Calculated properties

With harmonic transition-state theory on rev-vdW-DF2, we obtain for the reaction ScCp2Cl* → ScCp2* + Cl* on Al/Sc-terminated Al3Sc(111) precovered with 6.9 Cl per nm² (2.03 nm² cell) (remark: this method missed its lab check on clean surfaces' barriers; the barrier may be too high, as the path starts above the reactants' lowest state; any barrier to entering the layer is left out; may be too fast, as any rise to the separated fragments isn't counted) a log10 of the reaction probability per collision from the gas (300 °C, if the layer doesn't block it) of -4.1.
Calculations on the reaction Ru(dmbd)(CO)3* → Ru(dmbd)(CO)2* + CO* on Ru(10-15) precovered with 11.8 H per nm² (1.69 nm² cell, dmbd: 2,3-dimethylbutadiene) with harmonic transition-state theory on RPBE//rev-vdW-DF2 (remark: may be too fast, as any rise to the separated fragments isn't counted) yield a log10 of the reaction probability per collision from the gas (300 °C, if the layer doesn't block it) of -13.5.
With harmonic transition-state theory on r2SCAN+rVV10//rev-vdW-DF2, we obtain for the reaction HCOOH* → COOH* + H* on Ir(211) precovered with 1.6 (MeCp) per nm² (1.82 nm² cell) (remark: the same calculation in rev-vdW-DF2 missed its lab check on clean surfaces' barriers; any barrier to entering the layer is left out) a log10 of the reaction probability per collision from the gas (300 °C, if the layer doesn't block it) of 0.0.
Calculations on the reaction SiH3N(CH3)2* → N(CH3)2* + SiH3* on Si-terminated C54-TiSi2(111) precovered with 3.7 N(CH3)2 per nm² (1.36 nm² cell) with harmonic transition-state theory on optB88-vdW//rev-vdW-DF2 (remark: the same calculation in rev-vdW-DF2 missed its lab check on clean surfaces' barriers; the layer rearranges into a higher form than its reference, and a lower one may exist; the barrier may be far too high, as the top wasn't joined to the reactant; no saddle, as the path falls straight to the products; may be too fast, as any rise to the separated fragments isn't counted) yield a log10 of the reaction probability per collision from the gas (300 °C, if the layer doesn't block it) of -11.7.
With harmonic transition-state theory on RPBE//rev-vdW-DF2, we obtain for the reaction Rh(cod)(Cp)* → Rh(cod)* + (Cp)* on Rh(111) precovered with 7.6 O per nm² (1.57 nm² cell, cod: 1,5-cyclooctadiene) (remark: the layer has a lower arrangement that the search missed; the search may have missed a lower arrangement of the layer; the path may rise further; any barrier to entering the layer is left out; only an estimate, as no saddle converged; may be too fast, as any rise to the separated fragments isn't counted) a log10 of the reaction probability per collision from the gas (300 °C, if the layer doesn't block it) of -15.1.
With harmonic transition-state theory on rev-vdW-DF2, we obtain for H₂O(ads) → OH(ads) + H(ads) on Mo(110) at a C₆H₆ precoverage of 1.7 nm⁻² (1.75 nm² cell) (remark: this method missed its lab check on clean surfaces' barriers; any barrier to entering the layer is left out) a log10 of the reaction probability per collision from the gas (300 °C, if the layer doesn't block it) of -0.2.
Calculations on the reaction SiH3N(CH3)2* → N(CH3)2* + SiH3* on Si-terminated TaSi2(10-12) precovered with 7.9 CH3 per nm² (1.53 nm² cell) with harmonic transition-state theory on rev-vdW-DF2 (remark: this method missed its lab check on clean surfaces' barriers; the layer has a lower arrangement that the search missed; the saddle has no imaginary mode on a rigid slab; the surface itself rearranges; the layer rearranges into a higher form than its reference, and a lower one may exist; may be too fast, as any rise to the separated fragments isn't counted) yield a log10 of the reaction probability per collision from the gas (300 °C, if the layer doesn't block it) of -15.3.
With harmonic transition-state theory on optB88-vdW//rev-vdW-DF2, we obtain for the reaction Co(Me-amd)2* → Co(Me-amd)* + Me-amd* on Si-terminated CoSi2(111) precovered with 8.1 H per nm² (1.49 nm² cell, Me-amd: N,N'-dimethylacetamidinate) (remark: the same calculation in rev-vdW-DF2 missed its lab check on clean surfaces' barriers; the layer has a lower arrangement that the search missed; the saddle has no imaginary mode on a rigid slab; may be too fast, as any rise to the separated fragments isn't counted) a log10 of the reaction probability per collision from the gas (300 °C, if the layer doesn't block it) of 0.0.
Calculations on the decomposition of adsorbed MoBr₄ to adsorbed MoBr₃ and adsorbed Br on silicon-terminated Mo₃Si(110) with 8.9 preadsorbed silicon atoms per square nanometer (1.35 nm² cell) with harmonic transition-state theory on RPBE//rev-vdW-DF2 (remark: the saddle has no imaginary mode on a rigid slab; may be too fast, as any rise to the separated fragments isn't counted) yield a log10 of the reaction probability per collision from the gas (300 °C) of -0.1.
With harmonic transition-state theory on optB88-vdW//rev-vdW-DF2, we obtain for the reaction Cu(hfac)(vtms)* → Cu(hfac)* + vtms* on Al-terminated θ-CuAl2(001) precovered with 5.5 C2H5 per nm² (1.83 nm² cell, hfac: hexafluoroacetylacetonate, vtms: vinyltrimethylsilane, SiC5H12) (remark: the same calculation in rev-vdW-DF2 missed its lab check on clean surfaces' barriers; the surface itself rearranges; no saddle was found on the path; may be too fast, as any rise to the separated fragments isn't counted) a log10 of the reaction probability per collision from the gas (300 °C, if the layer doesn't block it) of -4.2.
With harmonic transition-state theory on optB88-vdW//rev-vdW-DF2, we obtain for the reaction Mo((CH3)3CN)2(N(CH3)2)2* → Mo((CH3)3CN)2(N(CH3)2)* + N(CH3)2* on Si-terminated tetragonal MoSi2(112) precovered with 19.4 Mo per nm² (1.65 nm² cell) (remark: the same calculation in rev-vdW-DF2 missed its lab check on clean surfaces' barriers; no saddle, as the path falls straight to the products; may be too fast, as any rise to the separated fragments isn't counted) a log10 of the reaction probability per collision from the gas (300 °C) of 0.0.
Calculations on the reaction Ni(dmap)2* → Ni(dmap)* + dmap* on Ni/Si-terminated NiSi(111) precovered with 10.4 O per nm² (1.54 nm² cell, dmap: 1-dimethylamino-2-propoxide) with harmonic transition-state theory on rev-vdW-DF2 (remark: this method missed its lab check on clean surfaces' barriers; the layer has a lower arrangement that the search missed; the barrier may be far too high, as the path may not begin at the reactant's lowest pose; the surface itself rearranges; counts from the reactant's rearranged layer; the top may be too high, as its layer is in a higher form than the reactant's; may include a further rebuilding of the surface; a lower path may have been missed; any barrier to entering the layer is left out) yield a log10 of the reaction probability per collision from the gas (300 °C, if the layer doesn't block it) of 0.0.
Calculations on the reaction Ru(acac)2(CO)2* → Ru(CH3C(O)CC(CH3)O)(acac)(CO)2* + H* on Al-terminated RuAl(100) precovered with 14.9 Al per nm² (1.61 nm² cell, acac: acetylacetonate) with harmonic transition-state theory on optB88-vdW//rev-vdW-DF2 (remark: the same calculation in rev-vdW-DF2 missed its lab check on clean surfaces' barriers; the layer is metastable; may be too fast, as any rise to the separated fragments isn't counted) yield a log10 of the reaction probability per collision from the gas (300 °C) of -4.7.
With harmonic transition-state theory on optB88-vdW//rev-vdW-DF2, we obtain for the elementary step AlCl₃* → AlCl₂* + Cl* on CoAl(110) (Al/Co termination) precovered with 6.6 Cl nm⁻² (0.91 nm² cell) (remark: the same calculation in rev-vdW-DF2 missed its lab check on clean surfaces' barriers; the saddle has no imaginary mode on a rigid slab; the layer rearranges into a higher form than its reference, and a lower one may exist; any barrier to entering the layer is left out; may be too fast, as any rise to the separated fragments isn't counted) a log10 of the reaction probability per collision from the gas (300 °C, if the layer doesn't block it) of -2.7.
With harmonic transition-state theory on optB88-vdW//rev-vdW-DF2, we obtain for bond scission in Al(CH₃)₂Cl* to give Al(CH₃)Cl* and CH₃* on Al-terminated Al₃Ta(110) with a pre-existing Cl adlayer of 8.6 atoms per nm² (1.4 nm² cell) (remark: the same calculation in rev-vdW-DF2 missed its lab check on clean surfaces' barriers; the layer has a lower arrangement that the search missed; the surface itself rearranges; may include a further rebuilding of the surface; no saddle, and the path may rise further; may be too fast, as any rise to the separated fragments isn't counted) a log10 of the reaction probability per collision from the gas (300 °C, if the layer doesn't block it) of -14.7.
With harmonic transition-state theory on RPBE//rev-vdW-DF2, we obtain for the reaction Ni(dmap)2* → Ni(dmap)* + dmap* on Al/Ni-terminated NiAl(110) precovered with 1.8 dmap per nm² (1.64 nm² cell, dmap: 1-dimethylamino-2-propoxide) (remark: the layer rearranges into a higher form than its reference, and a lower one may exist; the search may have missed a lower arrangement of the layer; any barrier to entering the layer is left out; DFT didn't follow the whole path; may be too fast, as any rise to the separated fragments isn't counted) a log10 of the reaction probability per collision from the gas (300 °C, if the layer doesn't block it) of -26.7.